Formula  Space group  Case  Method  Remark  Result
Hf2V2C3  I4/mmm  -  DFT (PBEsol)  -  elastic constant C33 384.9 GPa; elastic constant C44 127.8 GPa; Hill-averaged Poisson ratio 0.247; polycrystalline P-wave velocity 6.388 km/s; polycrystalline transverse sound velocity 3.701 km/s; Debye temperature from elastic constants 536.1 K
rhombohedral Y₆NbSe₁₂  R3̄, rhombohedral  -  revTPSS  doubtful: it includes the strain energy of another functional's geometry  E_form -1.60 eV per atom
β-NaS  -  -  DFT (LDA)  -  highest Γ-point phonon frequency of the simulation cell 440.2 cm^-1
wurtzite CdS  -  shear strain of +2.25% between the [0001] and [11̄00] directions  vdW-DF-cx  -  total energy per atom referenced to zero strain 0.505 meV per atom; τ 0.301 GPa
monoclinic Pb₂ZnSn₃Se₆  C2/m, monoclinic  -  r2SCAN0  -  calculated smallest direct gap 1.511 eV
orthorhombic Ca₈N₂P₂TeSe  Amm2, orthorhombic  -  r2SCAN+D4  doubtful: it includes the strain energy of another functional's geometry  mixing energy relative to Ca₄NPTe and Ca₄NPSe in the Cmcm structure 2.707 meV per atom
YNi4Si  Cmmm  -  optB88-vdW  -  mean density of states in a window of roughly ±0.2 eV centred on EF 0.592 states/eV per atom
monoclinic GaAl₃P₃Sb  Cm, monoclinic  uniaxial [010] strain of -2%  hybrid DFT (HSE06)  without LO-TO splitting  highest optical phonon frequency at Γ 431 cm^-1